Computed values

A (100)-oriented film of Al1 Mg2 Zn2 (about 13 Å thick (on the ordered crystal's own axes), with Ca for the outermost Mg) was studied in PBEsol, where its calculated band gap E_g equals 0.00 eV.